Computed values

With hybrid DFT (HSE06), we obtain for interstitial N in monoclinic ZrO2 (space group P21/c) (charge -2, spin 1/2, about C1 symmetry, nucleus: Zr with 7 O at 2.08 to 2.40 Å and 1 N at 2.12 Å, 2.12 Å from the atom with the most spin) (remark: this charge is never the stable one) a ⁹¹Zr quadrupole coupling constant CQ of 31.3 MHz, an EFG asymmetry (Vxx − Vyy)/Vzz of 0.28, a Voronoi atomic spin population ρ of -0.018 electrons, a PAW-sphere s spin population of the atom of -0.003 electrons, a PAW-sphere p spin population of the atom of -0.001 electrons and a d-orbital spin population in the atom's PAW sphere of -0.016 electrons.
With DD-PBE0 on HSE06 geometries, we obtain for a complex of a H interstitial and a C dopant on an O site (H_i–C_O) in ordered Hf0.5Zr0.5O2 (space group Pc) (polar orthorhombic phase, Hf and Zr in alternate (001) planes, charge 0, spin 1/2, on the O site with 2 Hf and 1 Zr at a mean 2.11 Å, about C1 symmetry, nucleus: Zr with 6 O at 2.05 to 2.29 Å and 1 C at 2.30 Å, 2.3 Å from the atom with the most spin) (remark: this charge is never the stable one) a ⁹¹Zr quadrupole coupling constant CQ of -20.6 MHz and a Voronoi atomic spin population ρ of 0.047 electrons.